{"compound": "4H-SiC", "space_group": "#186", "system": "Pt interstitial defect, 4H polytype, charge -1, spin 1/2, about C1 symmetry, nucleus: C with 3 Si at 1.79 to 1.91 Å and 1 Pt at 2.02 Å, 2.39 Å from the atom with the most spin", "method": "HSE06", "¹³C isotropic hyperfine parameter a_iso [MHz]": 27.7, "¹³C anisotropic hyperfine parameter b (A∥ = a + 2b) [MHz]": 8.52, "atomic spin population (Voronoi partitioning) [electrons]": 0.086, "l = 0 projected spin population in the atom's PAW sphere [electrons]": 0.005, "spin-up minus spin-down p occupation in the atom's PAW sphere [electrons]": 0.045}